With transition-state theory on r2SCAN+rVV10, we obtain for bis(ethylcyclopentadienyl)ruthenium adsorbed on a full inhibitor layer of (dimethylamino)dimethyl(octyl)silane (bound by SiMe2(nOct)(NMe2) → SiC12H28N* + ½ H2; 1.1 per nm²) on bare TiN(100) slab (1.78 nm² surface unit cell) (remark: not checked against measurements; its electronic state is in doubt; with estimated vibrations) a molecular desorption activation energy from the local Arrhenius slope at 250 °C of 0.57 eV, a log10 of the prefactor of molecular desorption in s⁻¹ at 250 °C of 18.2, a log10 of the rate constant for non-dissociative desorption in s⁻¹ at 150 °C of 11.4 and a log10 of the rate constant for non-dissociative desorption in s⁻¹ at 250 °C of 12.8. Calculations on the reaction MeSO3H → CH3O3S* + H* (by C-H scission; MeSO3H = methanesulfonic acid) on bare Ru(0001) (1.01 nm² cell) with optB88-vdW//r2SCAN+rVV10 (remark: r2SCAN+rVV10 missed its lab check on barriers) yield a transition-state energy relative to the separated reactants of -0.17 eV. Calculations on the reaction Ta(NMe2)5 → Ta(NMe2)4* + NMe2* (Ta(NMe2)5 = pentakis(dimethylamido)tantalum) at a full inhibitor layer of aniline (bound by aniline → C6H6N* + ½ H2; 5.4 per nm²) on bare Cu(111) (1.48 nm² cell) with r2SCAN+rVV10 (remark: a surface atom is drawn up, over an unknown barrier; an unconfirmed saddle) yield a Bader charge of the reacting Cu atom at the transition state of 0.50 e, a Bader charge of the reacting Ta atom at the transition state of 2.49 e and a Bader charge of the reacting N atom at the transition state of -1.15 e. Calculations on the reaction O-H* + MoF6 → O-MoF5* + HF on aminated m-HfO$_2$(001) with 3.8 bridging NH$_2$/nm² and 3.8 bridging OH/nm² (1.06 nm² surface unit cell) with rev-vdW-DF2//r2SCAN+rVV10 (remark: not checked against measurements; the slab has a lower form) yield a ΔE, separated reactants → adsorbed products of -0.56 eV, an energy of the separated products relative to the separated reactants of 0.05 eV and an E$_{des}$ of the gaseous product of 0.60 eV. With HSE06-D3(BJ)//r2SCAN+rVV10, we obtain for the reaction O-[C3H9Si]* + Mn(iPr-amd)2 → O-Mn(iPr-amd)* + [C3H9Si]iPr-amd (Mn(iPr-amd)2 = bis(N,N'-diisopropylacetamidinato)manganese) at a full inhibitor layer of (dimethylamino)trimethylsilane (bound by SiMe3(NMe2) + H* → SiC3H9* + C2H7N; 2.8 per nm²) on amorphous SiO2 with 4.1 OH per nm² (1.45 nm² cell) (remark: not checked against measurements; one patch of a glass that a learned potential made; the slab has a lower form) a ΔE, separated reactants → adsorbed products of 1.29 eV and an energy of the separated products relative to the separated reactants of 0.69 eV. With transition-state theory on optB88-vdW//r2SCAN+rVV10, we obtain for the reaction [C4H9S]* + MoCl5 → Cl* + [C4H9S]MoCl4* at a full inhibitor layer of butanethiol (bound by BuSH → C4H9S* + ½ H2; 5.3 per nm²), less one molecule per cell, on W(110), with half a layer of O in threefold hollows (2×1) (1.70 nm² cell, gas at 10 Pa) (remark: not checked against measurements; each molecule is taken to wait as the bound ion; from a constrained structure, not a true saddle; the adsorbed precursor is ionized, so this holds only at about one per cell; the reference layer relaxed to a lower form; the top may be a constrained point on the way into the layer; with estimated vibrations) an activation energy for reaction out of the adsorbed state from the Arrhenius equation at 400 °C of 0.69 eV, a log10[k(400 °C)/s⁻¹] for the adsorbed precursor state reacting of 7.2 and a log10 of the forward turnover frequency in s⁻¹ at 400 °C, neglecting the reverse reaction of 4.1.